PET-OMat-S (machine-learned potential) gives NbAl [P4/mmm] a volume of 17 Å3/atom.
r2SCAN meta-GGA gives GaInCu2O4 [R-3m, no. 166] ((2+2) SL) (remark: doubtful) a direction-averaged hole mass mh (harmonic mean) of 3.020 m₀.
DFT-LDA gives CrVN [P-31m, no. 162] ((2+2) SL) a calculated bandgap energy of 0.0 eV.
r2SCAN meta-GGA gives Ru4SiGe [P21/c, no. 14] ((2+2) SL) a DOS within ~0.4 eV of EF of 0.773 states/eV per atom.
MACE-MPA-0 (machine-learned potential) gives Pt2NdSiGe [I4mm, no. 107] ((1+1) SL) a formation enthalpy of -1.0 eV per atom.
r2SCAN meta-GGA predicts that ZnIrTiMg [F-43m, no. 216] has a R at 589 nm of 56.06 %, a RI at 589 nm of 3.656, an imaginary refractive index (589 nm) of 3.406, a RI at 193 nm of 1.108 and an imaginary refractive index (193 nm) of 2.152.
DFT (PBEsol) predicts that Ru2BC [P-6m2, no. 187] ((2+2) SL) has a volume of 10 Å3/atom.
HSE06 hybrid DFT gives CdMgC3 [P2/m, no. 10] ((1+1) SL) a calculated bandgap energy of 0.7 eV.